First-principles data

Within PBEsol ΔSCF on r2SCAN+rVV10 geometries, a surface Si atom (bonded to H and 2 Si, and to O of the adsorbate; 1.4 Å below the adsorbate-free surface's top heavy atom) beside reacted MeSO3H (split into CH4O2S (with no bond to the surface) and O (on Si)) on Si(100)-(2×1) slab with one OH at the same end of every dimer in a row and one H at the opposite end (coverage 0.85 per nm²) (remark: its lab check passed, but had no case like this; other products may be lower) is found to have a Si 2p3/2 binding energy (referenced to the vacuum level of the adsorbate-free surface, calibrated to one measured line) of 104.69 eV and a Si 2p3/2 CLS relative to the substrate component of 0.98 eV. Within PBEsol ΔSCF on r2SCAN+rVV10 geometries, a surface Si atom (bonded to 4 O; 1.0 Å below the surface's top heavy atom; one of 7 alike) of α-SiO2(0001) (quartz) with 9.7 geminal Si–OH groups per nm² (remark: its lab check passed, but had no case like this) is found to have a Si 2p3/2 binding energy (referenced to the vacuum level, calibrated to one measured line) of 108.46 eV and a Si 2p3/2 CLS relative to the substrate component of 0.03 eV.